First-principles data

tetragonal GdAgAl3 (space group I4mm, #107)
functional: MACE-MPA-0 (machine-learned potential)
energy of formation: -0.37 eV per atom

cubic TiP (titanium(III) phosphide) (space group Fm-3m, #225), starting from the C2/m structure
functional: MACE-MPA-0 (machine-learned potential)
energy of formation: -1.14 eV per atom
expt.: TiP (hexagonal, P63/mmc): formation enthalpy = -283 kJ/mol (298 K)

monoclinic SnGeSi2O8 (space group C2, #5)
functional: DFT (PBEsol)
energy of formation: -2.12 eV per atom

orthorhombic Ba2CaNb3O9 (space group Cmmm, #65)
functional: DFT (PBEsol)
energy of formation: -2.91 eV per atom

orthorhombic In2Al2PSb3 (space group Pmm2, #25)
functional: rSCAN
remark: doubtful: it includes the strain energy of another functional's geometry
energy of formation: -0.29 eV per atom

hexagonal TaMoS4 (space group P-6m2, #187)
functional: DFT (PBE)
remark: doubtful: it includes the strain energy of another functional's geometry
energy of formation: -0.95 eV per atom

trigonal YGe2SbTe5 (space group P3m1, #156), ordering with P3m1 symmetry, 10% of pairs unlike
functional: DFT (PBEsol)
remark: doubtful: it includes the strain energy of another functional's geometry
energy of formation: -0.36 eV per atom

tetragonal Al2NP (space group P-4m2, #115)
functional: DFT (LDA)
energy of formation: -0.96 eV per atom

tetragonal LuOBiS2 (space group P4/nmm, #129)
functional: PBE+D3(BJ)
energy of formation: -1.77 eV per atom

rhombohedral W3Re (space group R-3m, #166)
functional: DFT (PBEsol)
energy of formation: 0.06 eV per atom

orthorhombic ordered Ga0.25Al0.75As (space group Pmm2, #25)
functional: DFT (PBEsol)
energy of formation: -0.12 eV per atom

perovskite potassium trifluoromagnesate
functional: DFT (PBE)
energy of formation: -3.23 eV per atom

VNiCu (space group Imm2)
functional: PET-OMat-S (machine-learned potential)
energy of formation: -0.07 eV per atom

tetragonal Ni6ZnAlC2 (space group P4/mmm, #123)
functional: MACE-MPA-0 (machine-learned potential)
energy of formation: -0.15 eV per atom

orthorhombic SnSi2O6 (space group C222, #21)
functional: DFT (PBE)
energy of formation: -2.21 eV per atom

LiCl (space group I4/mmm)
functional: vdW-DF
energy of formation: -2.03 eV per atom
expt.: LiCl (cubic, Fm-3m): formation enthalpy = -408 kJ/mol

tetragonal BaSc2Si2 (space group P4mm, #99)
functional: PET-OMAD-S+D3(BJ) (machine-learned potential)
energy of formation: -0.28 eV per atom

tetragonal SnWO5 (space group I4mm, #107)
functional: DFT (r2SCAN)
remark: doubtful: it includes the strain energy of another functional's geometry
energy of formation: -1.86 eV per atom

rhombohedral PbSi7 (space group R3m, #160)
functional: PET-OMAD-S (machine-learned potential)
energy of formation: 0.18 eV per atom

trigonal InB5As2Sb4 (space group P3m1, #156)
functional: PET-MAD-S 1.6 (machine-learned potential)
energy of formation: 0.24 eV per atom

orthorhombic VWO5 (space group Pmn21, #31)
functional: DFT (PBE)
remark: doubtful: it includes the strain energy of another functional's geometry
energy of formation: -2.23 eV per atom

Na2VNbO6 (space group Fm-3m)
functional: vdW-DF
remark: doubtful: it includes the strain energy of another functional's geometry
energy of formation: -2.53 eV per atom

Mg2Hg3Te5 (space group Imm2)
functional: SevenNet-l3i5 (machine-learned potential)
energy of formation: -0.45 eV per atom

W6C5 (space group C2/m)
functional: DFT (LDA)
remark: doubtful: it includes the strain energy of another functional's geometry
energy of formation: 0.05 eV per atom